Calculated properties

With HSE06, we obtain for ordered In0.2Al0.8As0.2Sb0.4P0.4 in #44 a theoretical Eg of 1.45 eV.
With HSE06, we obtain for a (100) film of IrRu3Hf4 (~11 Å thick ({110} of the parent cubic lattice)) a theoretical Eg of 0.00 eV.
Calculations on Sn2AuSb in #160 with r²SCAN yield a unit-cell edge length a of 4.223 Å, a cell length c of 20.56 Å, a mass density of 8.725 g/cm3, a mean nearest-neighbor separation of 2.903 Å and a minimum interatomic distance of 2.828 Å.
Calculations on In5GaPSb5 in Cm with HSE06 yield a theoretical ε(lowest unoccupied) − ε(highest occupied) of 0.177 eV.
Calculations on the PdCa3(100) surface in #62 (7.7 Å thick film) with r²SCAN (remark: doubtful) yield an electronic density of states near the Fermi level (within about 0.2 eV) of 0.792 states/eV per atom.
Calculations on a (11-20) slab of tistarite (Ti2O3) (10.1 Å thick film) with PET-MAD-S 1.6 (machine-learned potential) yield a surface energy γ of 1.55 J/m².
With r²SCAN, we obtain for the Cu2PdHf2(100) surface in #127 (6.8 Å thick film) a surface energy γ of 2.02 J/m².
Calculations on a (10-10) film of AgAu5 (t_film ≈ 9 Å, surface ∥ parent {11-20}_hex) with PBEsol yield an electronic density of states near the Fermi level (within about 0.2 eV) of 0.286 states/eV per atom.